crystal, symmetry, case, method, remark, result
CoC₄N₂H₄Cl₂, -, "P incorporated on the C sublattice (PC) in a sheet, substitution level 1/8", r²SCAN, "doubtful: the run may have ended in a false, metastable or unconverged electronic or spin state", VBM depth below vacuum 5.20 eV
GaPt₃O₈, "R3̄m, No. 166", "Ge incorporated on the Ga sublattice (GeGa), substitution level 1/4", r2SCAN+D3(BJ), -, energy of substitution -0.82 eV